Computed values

[LAK on r2SCAN+rVV10 geometries] 2H-WSe2 (P63/mmc) with Ru on 4.17% of the W sites (6.7×10²⁰ cm⁻³), bulk layered crystal, periodic array of neutral dopants, at the undoped r2SCAN+rVV10 lattice, site symmetry mm2, no spin-orbit coupling (remark: not checked against measurements; another form is close in energy, and other methods may prefer it): mean height above the valence-band top of the Ru d level resonant with the conduction band = 1.42 eV, Ru d-band minimum in the conduction band (relative to EV) = 1.14 eV, upper edge of the Ru d level in the conduction band relative to the VBM = 1.58 eV, fractional occupancy f of the Ru d resonance in the conduction band = 0.0 %, Ru-projected weight of the Ru d resonance in the conduction band = 32 %